DFT results

crystal  symmetry  case  functional  remark  surface energy [J/m²]
wurtzite MnTe (11$\bar{2}$0)  P6$_3$mc, No. 186  4.4 Å film  DFT (r2SCAN)  not the ground state; doubtful: it includes the strain energy of another functional's geometry  0.33
SrCaNb2O6  I-42m  (100) surface, 8.4 Å film  r2SCAN+rVV10  -  1.58
Al$_2$PdTi$_3$ (1 0 0)  Cmmm, No. 65  3.8 Å film  SevenNet-0 (machine-learned potential)  -  1.74
Cs2TcBr6  Fm-3m  (110) surface, 7.4 Å film  MACE-MPA-0 (machine-learned potential)  -  0.07
hexagonal YSi$_2$ (10$\bar{1}$1)  -  15.7 Å film  PET-MAD-S 1.6 (machine-learned potential)  -  0.67
FeMnCaGe$_2$ (1 0 0)  I$\bar{4}$m2, No. 119  5.8 Å film  HSE12s  doubtful: it includes the strain energy of another functional's geometry  1.29
KHBr$_2$ (11$\bar{2}$0)  P6$_3$/mmc, No. 194  7.7 Å film  r2SCAN+rVV10  -  0.16
Pd$_3$Pt$_4$ (0 1 0)  Immm, No. 71  9.8 Å film  hybrid DFT (HSE06)  doubtful: it includes the strain energy of another functional's geometry  1.80